First-principles data

- surface decomposition of Rh(CH2CHCH)* to Rh* + CH2CHCH* over Rh(100): optB88-vdW//rev-vdW-DF2 (remark: this method puts whole depositions too far uphill) Δ_rE for separately adsorbed species -0.07 eV
- gaseous pyrrolidine, C atom (bonded to 2 H and 2 C; one of 2 alike), one molecule in free space: all-electron r²SCAN ΔSCF on r²SCAN+rVV10 geometries E_B(C 1s) − E_B(C 1s of C bonded to 4 H in gas-phase CH4) -0.41 eV
- cluster of 5 Co atoms on the bare (010) surface of α-MoO3, lowest-energy structure found, unreacted with the surface: PBEsol (remark: the same calculation in r2SCAN+rVV10 missed its lab check; an atom lies within the surface; may include a change of the surface itself; includes the cost of raising sunken adatoms to the surface; the flat form isn't level) detachment energy of one atom to an isolated adatom -0.31 eV
- TiN (titanium nitride) (space group Fm-3m), nickel diffusion by exchange with a vacancy, Ti-site substitutional–vacancy pair, vacancy also on the Ti site: PBEsol on r²SCAN geometries (remark: not checked against measurements; activation energies built on it missed their lab check) peak energy of the highest impurity–vacancy exchange step, measured from the most strongly bound impurity–vacancy pair 0.15 eV